Calculated properties

According to PBE0-D3(BJ)//ωB97X-D3(BJ), the gas-phase dissociative ionization e⁻ + GeMe2(NMe2) → GeMe2 + NMe2⁺ (rearranged) + 2 e⁻ (remark: not checked against measurements; a structure keeps a stray imaginary mode) has a thermodynamic energy threshold E_thr at 0 K of 7.92 eV.